compound, space group, case, theory, remark, result
Zr3SnN, Cmcm, on the lattice of Ti3SnN, DFT-PBEsol, -, bulk elastic modulus 320 GPa
AlGaMn2, "P4/mmm, no. 123", -, SevenNet-0 (machine-learned potential), without LO-TO splitting, highest-frequency Γ mode without LO–TO splitting 301 cm⁻¹
Cl6LiNaPb2, "R3, no. 146", on the lattice of NaLiSn2Cl6, DFT-PBEsol, -, elastic stiffness c13 15.48 GPa; elastic stiffness c33 25.19 GPa; elastic stiffness c44 10.47 GPa; Poisson's ratio from the Hill-averaged bulk and shear moduli 0.334; longitudinal wave speed cL in a polycrystal 2.761 km s⁻¹; S-wave velocity of the polycrystalline material 1.380 km s⁻¹
CdSb2S4, R-3m, -, vdW-DF-C09, -, calculated minimum direct energy gap 0.739 eV
BaNiO5Yb2, "Immm, no. 71", -, DFT-HSE06, 4f moments left out, net magnetic moment μ 0.2 μB/atom
Cu4W, "I4/m, no. 87", -, DFT-r2SCAN, doubtful: it includes the strain energy of another functional's geometry, enthalpy of formation 0.4 eV atom⁻¹
C3HClO3, "P2_1/c, no. 14", -, r2SCAN+D3(BJ), -, atomic volume 13 Å^3/atom
AgBiCa, "P6_3mc, no. 186", at 4 GPa, DFT-r2SCAN, -, volume strain εV -6.779 %